Formula	Space group	System	Theory	Remark	Result
trigonal BaMgPd2Zn2	P-3m1, #164	+0.5% (11-20) biaxial strain	DFT (PBEsol)	-	minimum optical phonon frequency ω_min at the Γ point (imaginary modes negative) 60.40 cm^-1
AgTaCl6	R-3	+0.75% biaxial strain in the (0001) plane	DFT (PBEsol)	-	minimum optical phonon frequency ω_min at the Γ point (imaginary modes negative) 45.22 cm^-1
Pd2Sn3	P-3m1	-	HISS	-	minimum optical phonon frequency ω_min at the Γ point (imaginary modes negative) 42.26 cm^-1
hexagonal YCuSn	P63mc, #186	-	HISS	-	minimum optical phonon frequency ω_min at the Γ point (imaginary modes negative) 101.4 cm^-1
TaNbW10	P-1	-	PET-MAD-S 1.6 (machine-learned potential)	-	minimum optical phonon frequency ω_min at the Γ point (imaginary modes negative) 123.8 cm^-1
orthorhombic ordered YFe2Si1.5Ge0.5	Amm2, #38	-	PET-OMat-S (machine-learned potential)	-	minimum optical phonon frequency ω_min at the Γ point (imaginary modes negative) 105.7 cm^-1
KTaO3	Pm-3m	+3.6% shear strain between [001] and [110]	DFT (PBEsol)	doubtful	minimum optical phonon frequency ω_min at the Γ point (imaginary modes negative) 61.48 cm^-1
eta-AuSn4	Ccce	-	PET-OMat-S (machine-learned potential)	-	minimum optical phonon frequency ω_min at the Γ point (imaginary modes negative) 32.34 cm^-1
orthorhombic Cu2In4SbPSe4	C222, #21	keeping the Cu2In4SbPTe4 lattice	r2SCAN meta-GGA	-	minimum optical phonon frequency ω_min at the Γ point (imaginary modes negative) 32.26 cm^-1
monoclinic ordered ZnSiP1.5Sb0.5	C2, #5	-	r2SCAN meta-GGA	-	minimum optical phonon frequency ω_min at the Γ point (imaginary modes negative) 91.00 cm^-1
hexagonal Ti4GaC2Se	P-6m2, #187	-	SevenNet-l3i5 (machine-learned potential)	-	minimum optical phonon frequency ω_min at the Γ point (imaginary modes negative) 81.93 cm^-1
trigonal Fe2Co	P-3m1, #164	-	PET-OMat-S (machine-learned potential)	-	minimum optical phonon frequency ω_min at the Γ point (imaginary modes negative) 190.6 cm^-1
orthorhombic MgPtPdSn	Pmmm, #47	-	MACE-MPA-0 (machine-learned potential)	-	minimum optical phonon frequency ω_min at the Γ point (imaginary modes negative) 51.92 cm^-1
In5P4Sb	Imm2	-3.6% biaxial strain in the (100) plane, other dimensions held	MACE-MPA-0 (machine-learned potential)	-	minimum optical phonon frequency ω_min at the Γ point (imaginary modes negative) 37.77 cm^-1
cubic MoNiAl2	Fm-3m, #225	under biaxial strain of +3% in the (001) plane, other dimensions fixed	r2SCAN meta-GGA	-	minimum optical phonon frequency ω_min at the Γ point (imaginary modes negative) 159.1 cm^-1
cubic ZrZnCuIn	F-43m, #216	-	DFT (PBEsol)	-	minimum optical phonon frequency ω_min at the Γ point (imaginary modes negative) 129.2 cm^-1; total EPC strength λ 0.380; electronic mean free path at T = 300 K 7.228 nm
Au2SnSb	R-3m	+1.5% biaxial strain in the (11-20) plane	PET-OMat-S (machine-learned potential)	-	minimum optical phonon frequency ω_min at the Γ point (imaginary modes negative) 55.85 cm^-1
cubic AlNbO4	F-43m, #216	-	DFT (PBEsol)	-	minimum optical phonon frequency ω_min at the Γ point (imaginary modes negative) 45.38 cm^-1; mean clamped-ion dielectric constant 2.314; polarization-averaged long-wavelength refractive index 1.521; birefringence Δn (n_e − n_o) 0.000
K2PdBr4	I4/mmm	-	r2SCAN meta-GGA	-	minimum optical phonon frequency ω_min at the Γ point (imaginary modes negative) 43.06 cm^-1; mean clamped-ion dielectric constant 3.022; polarization-averaged long-wavelength refractive index 1.738
cubic V3Fe	Pm-3n, #223	under biaxial strain of -2.25% in the (001) plane, other dimensions fixed	r2SCAN meta-GGA	-	minimum optical phonon frequency ω_min at the Γ point (imaginary modes negative) 188.9 cm^-1
trigonal ordered Mg0.5Zn0.5Se	P3m1, #156	P = 3 GPa	DFT (PBEsol)	-	minimum optical phonon frequency ω_min at the Γ point (imaginary modes negative) 44.68 cm^-1; lattice thermal conductivity (κ_xx + κ_yy + κ_zz)/3 at 300 K 8.515 W/mK; 300 K lattice thermal conductivity (LTC) transverse to the c axis 9.182 W/mK; c-axis lattice thermal conductivity at 300 K 7.181 W/mK; mean phonon thermal conductivity κ_ph at 300 K, excluding phonon-isotope scattering 8.871 W/mK
trigonal ScInW2O8	P-3m1, #164	-	DFT (PBEsol)	-	minimum optical phonon frequency ω_min at the Γ point (imaginary modes negative) 14.63 cm^-1; mean clamped-ion dielectric constant 3.657; polarization-averaged long-wavelength refractive index 1.912; birefringence Δn (n_e − n_o) -0.087
tetragonal La5YAu4Zn2	I4mm, #107	-	DFT (PBEsol)	-	minimum optical phonon frequency ω_min at the Γ point (imaginary modes negative) 26.12 cm^-1
KLiO	Cmce	+0.75% shear strain between [100] and [010]	r2SCAN meta-GGA	-	minimum optical phonon frequency ω_min at the Γ point (imaginary modes negative) 24.91 cm^-1; mean clamped-ion dielectric constant 2.836; polarization-averaged long-wavelength refractive index 1.684